Simulation summary

| formula | case | functional | remark | E<sub>B</sub>(F 1s) (adsorbate-free surface E<sub>vac</sub> = 0, calibrated to one experimental line) [eV] |
|---|---|---|---|---|
| amine-functionalized monoclinic HfO<sub>2</sub>(001) bearing 3.8 bridging NH<sub>2</sub> and 3.8 bridging OH groups per square nanometer | F atom (bonded to Si; accepting an H bond from N) of intact adsorbed SiF4, adsorbed at a surface density of 0.95 × 10¹⁴ per cm² | HSE06 ΔSCF on r2SCAN+rVV10 geometries | its lab check passed, but had no case like this; the surface is metastable, as it has a lower form | 690.78 |
| fluorinated wurtzite ZnO(10-10), with 11.9 F per nm² | F atom (bonded to Mo, and to 2 Zn of the surface) of intact adsorbed MoF6, coverage 0.75 per nm² | r2SCAN ΔSCF on r2SCAN+rVV10 geometries | its lab check passed, but had no case like this; the surface is metastable, as it has a lower form; partly dissociated, with a bond stretched by over 18%; at best metastable, as a reacted form is lower; a bond of the surface opens | 692.24 |